Computed values

PBE gives D022 VNi3 (I4/mmm) a calculated band gap of 0.00 eV.
r2SCAN+rVV10 predicts that GeSiH2Cl6 (Pmc2_1, orthorhombic) has a calculated band gap of 5.31 eV.
HSE06 predicts that Cd3Mn2S5 (I-4m2, tetragonal) has a calculated band gap of 2.50 eV.
HSE06 predicts that La4N2S3 (Pnnm, orthorhombic) has a calculated band gap of 1.93 eV.
HSE06 gives Na2PbSnO4 (P2/c, monoclinic) a calculated band gap of 2.89 eV.
r2SCAN gives SrPd3H (Pm-3m, cubic) a calculated band gap of 0.00 eV.
DD-RSH-CAM with spin-orbit coupling gives (NH4)2(I2)I2 (C2/m, monoclinic) a calculated band gap of 3.45 eV.
HSE06 predicts that NaBa2VO4(O2) (I4/mcm, tetragonal) has a calculated band gap of 3.64 eV.
r2SCANh gives Lu2MgSnO6 (R3, rhombohedral) a calculated band gap of 5.09 eV.
HSE06 gives TbMoO4Cl (C2/m, monoclinic) (remark: 4f levels left out) a calculated band gap of 3.87 eV.
GW (G0W0@r2SCAN) gives cubic double perovskite Ba2MgWO6 (start: r²SCAN) a calculated band gap of 4.77 eV.
r2SCAN predicts that Bi2O2(SeO3) (Cmc2_1, orthorhombic) has a calculated band gap of 3.37 eV.